amorphous Ga-Zn oxide (Ga:Zn = 5:1), O atom (neighbours Ga at 1.87 Å (which has 4 O), Ga at 1.91 Å (4 O), Ga at 2.07 Å (5 O); H at 2.00 Å; 2.0 Å from the defect) at interstitial H (charge 0; as H on metal; nearest metals Ga at 2.0 Å, Ga at 2.1 Å, Ga at 2.3 Å, Ga at 2.5 Å and Ga at 3.0 Å) by LAK on r2SCAN geometries (remark: a learned potential made the glass; this form is never the stable one in HSE06) -> isotropic ¹⁷O hyperfine coupling -67.0 MHz, principal ¹⁷O hyperfine value (smallest in size) -37.0 MHz, principal ¹⁷O hyperfine value (middle in size) -38.0 MHz, principal ¹⁷O hyperfine value (largest in size) -126 MHz
aluminum–titanium co-doped tetragonal ZrO₂ (P42/nmc), on 12.5% and 6.25% of cation sites respectively, with 3.12% of O sites vacant as compensation, 0 GPa, Zr₂₆Al₄Ti₂O₆₂ quasirandom supercell, single configuration by r2SCAN+rVV10 -> effective coordination number of Al 4.4, mean bond length of Al 1.823 Å, effective coordination number of Zr 6.4, mean bond length of Zr 2.137 Å, effective coordination number of Ti 4.6, mean bond length of Ti 1.908 Å